Computed values

crystal & symmetry & case & method & remark & result & expt. \\
\hline
orthorhombic iron(III) antimonate & #22 & biaxial ε$_∥$ = +1.6%, (100) plane & r²SCAN & - & magnetic moment 0.00 μB/atom & - \\
monoclinic Hf1 Mo1 Se2 Te2 & #10 & - & rVV10 & - & volume 25.9 Å³/atom & - \\
tetragonal N5 V1 W4 & #87 & under 4.5 GPa pressure & r²SCAN & doubtful & density of states within about 0.2 eV of the Fermi level 0.441 states/eV per atom; largest spin moment on one atom 2.035 μB & - \\
cubic Ag3 Mg1 & #221 & keeping the MgPd$_3$ lattice & r²SCAN & - & density of states within about 0.2 eV of the Fermi level 0.249 states/eV per atom; mean Fermi velocity 12.89 10⁵ m/s & - \\
GaAl2BN4 & Fmm2 & - & GGA-PBE & - & electron effective mass 0.41 m_e & - \\
rock-salt gallium(II) telluride & - & - & GGA-PBE & - & density 6.380 g/cm³; mean distance to the nearest neighbour 2.950 Å; lattice constant a 5.901 Å; mean distance from the Te site to its 6 nearest neighbours 2.950 Å & GaTe (monoclinic, C2/m): density = 5.44 g/cm³ \\
orthorhombic C2 Cr1 N2 W3 & #42 & - & SevenNet-0 (machine-learned potential) & - & formation energy -0.09 eV/atom & - \\
Bi4Ti3O12 & C2/m & -0.8% biaxial strain in the (001) plane & GGA-PBE & - & calculated band gap 1.79 eV & unstrained Bi4Ti3O12 (phase not stated): band gap = 2.9 eV \\
orthorhombic germanium monoselenide & #72 & - & PET-OMAD-S (machine-learned potential) & doubtful: it includes the strain energy of another functional's geometry & energy relative to the rocksalt structure 91.55 meV/atom & - \\
cubic Hg1 Ti3 & #221 & - & DFT-LDA & - & calculated band gap 0.00 eV & - \\
monoclinic Al4 Ni3 Pt1 & #6 & - & GGA-PBE & - & formation energy -0.66 eV/atom & - \\
Cd3Zn3S5Se & P3m1 & +3% uniaxial strain along [11-20] & Stillinger-Weber (force field) & - & volume 23.0 Å³/atom & - \\